crystal, symmetry, system, method, remark, formation energy [eV]
MgCd2Zn3S6, P3m1, "neutral point defect Mg_Zn (site 2 of 3), 48-atom supercell, elemental reference states", DFT-PBEsol, -, -1.20
Co9B2Si4, I-42m, "neutral Co vacancy (4-fold site), 30-atom cell, from the pure elements", DFT-HSE06, doubtful: it includes the strain energy of another functional's geometry, 1.67
Ta4MoCr, P4/mmm, "neutral point defect Ta_Cr, 24-atom supercell, elemental reference states", DFT-PBEsol, -, 0.33
Mg2Y2Cu, C2/c, "neutral point defect Cu_Y, 30-atom supercell, elemental reference states", DFT-PBEsol, -, 1.04
Sc5Au4In, P4/mmm, "neutral point defect Sc_Au (site 1 of 2), 40-atom supercell, elemental reference states", DFT-r2SCAN, -, 1.95
Rb2ScInBr6, R-3, "neutral point defect V_Rb, 30-atom supercell, elemental reference states", MACE-MPA-0 (machine-learned potential), -, 3.15
LiH3Se2O6, Pc, "neutral point defect V_O (site 3 of 6), 48-atom supercell, elemental reference states", DFT-r2SCAN, -, 2.19
PbBiVO5, P-1, "neutral point defect Bi_V, 32-atom supercell, elemental reference states", DFT-r2SCAN, -, 7.79
BaPdTe, P63/mmc, "neutral point defect V_Ba, 24-atom supercell, elemental reference states", DFT-HSE06, doubtful: it includes the strain energy of another functional's geometry, 4.19
Pt2S3, R-3m, "neutral point defect V_S (site 3 of 3), 40-atom simulation cell, Pt-rich chemical potentials", PET-OMAD-S (machine-learned potential), doubtful: it includes the strain energy of another functional's geometry, 1.60
Cd6ZnS4Se3, R3m, "neutral point defect V_Se (site 3 of 3), 42-atom supercell, elemental reference states", DFT-HSE06, doubtful: it includes the strain energy of another functional's geometry, 2.88
Zr5TaC2N4, P-6m2, "neutral N vacancy (6-fold site), 48-atom cell, from the pure elements", PET-OMAD-S (machine-learned potential), -, 3.30
FeTa2S6, C2/m, "neutral point defect V_Ta, 27-atom supercell, elemental reference states", r2SCAN+rVV10, -, 6.35
V9S8, P1, "neutral point defect Vac_V (site 9 of 9), 34-atom simulation cell, V-rich chemical potentials", DFT-HSE06, doubtful: it includes the strain energy of another functional's geometry, 2.31
MgBiO3, R-3, "neutral point defect Li_i, 70-atom supercell, elemental reference states", SOGGA, doubtful: it includes the strain energy of another functional's geometry, -1.77
TiSi5C6, R3, "neutral point defect V_Si (site 1 of 3), 48-atom supercell, elemental reference states", DFT (LDA), doubtful: it includes the strain energy of another functional's geometry, 8.22
Hf2BN, Cmcm, "neutral point defect V_Hf (7-fold site), 32-atom supercell, elemental reference states", DFT-PBEsol, -, 4.53
HfCr3Ge2, P63/mmc, "neutral point defect V_Cr (7-fold site), 36-atom supercell, elemental reference states", PET-OMat-S (machine-learned potential), -, 0.09
HfZr5NbN7, R3m, "neutral point defect V_Zr (site 5 of 5), 42-atom supercell, elemental reference states", DFT-HSE06, doubtful: it includes the strain energy of another functional's geometry, 2.95
Na2ScCrO4, P2/m, "neutral point defect V_O (3-fold site), 32-atom supercell, elemental reference states", DFT-PBEsol, -, 5.57
KCuSe, P63/mmc, "neutral point defect K_i, 24-atom supercell, elemental reference states", DFT-HSE06, doubtful: it includes the strain energy of another functional's geometry, 3.44
SiO2, P1, "neutral point defect B_i, 24-atom simulation cell, Si-rich chemical potentials", DFT-HSE06, doubtful: it includes the strain energy of another functional's geometry, 3.67
LiRaAgAs2, I-4m2, "neutral point defect Ag_Li, 25-atom supercell, elemental reference states", DFT-r2SCAN, -, 1.26
KAs4O6Br, P6/mmm, "neutral K interstitial, 36-atom cell, from the pure elements", DFT-r2SCAN, -, 1.32